Simulation summary

compound	method	remark	result
a-SiNH (atomic ratio Si:N:H = 60:19:21, density 2.312 g/cm³)	r²SCAN+rVV10	a learned potential made the glass	tensile modulus 109.597 GPa; average CN 3.743; average nearest-neighbor bond length 2.101 Å; formation energy per atom (E_form) -0.188 eV/atom; P 1.602 GPa
amorphous Ge13Se51Te36	r²SCAN with HSE06's shift	a learned potential made the glass; this method failed a lab check: Tauc gap, between like materials	theoretical Tauc bandgap Eg 1.044 eV
amorphous silicon-carbon (47 at.% Si and 53 at.% C, density 2.406 g/cm³)	r²SCAN+rVV10	a learned potential made the glass; the glass is under strong stress	Cahill-Watson-Pohl minimum thermal conductivity at T = 300 K 1.5 W/m-K; high-T Cahill-Watson-Pohl minimum thermal conductivity 2.1 W/m-K; compressional wave velocity 9.52 km/s; vT 6.14 km/s
Mo–Ti–Nb–P metallic glass (58 at.% Mo, 16 at.% Ti, 12 at.% Nb and 14 at.% P)	DFT (r2SCAN)	a learned potential made the glass; this method failed its lab check	κe + κL at 100 K 2.21 W/m-K; κe + κL at 150 K 3.15 W/m-K; κe + κL at 200 K 4.05 W/m-K; κe + κL at 250 K 4.93 W/m-K; κe + κL at 400 K 7.60 W/m-K; κe + κL at 500 K 9.39 W/m-K